## Ca3Ag6Sn5 (Immm, orthorhombic)
r²SCAN+rVV10 results
enthalpy of formation: -0.37 eV per atom

## digallium tritelluride (Ga2Te3) (Cc, monoclinic)
HSE06+D3 results
magnetization M: 0.00 Bohr magnetons per atom

## CaZnOSe (10-10) surface (P6_3mc, hexagonal)
r2SCAN meta-GGA results
ionisation energy: 5.22 eV

## BaZnSb2 (102) surface (I4/mmm, tetragonal)
r2SCAN meta-GGA results
γ_surf: 0.48 J/m^2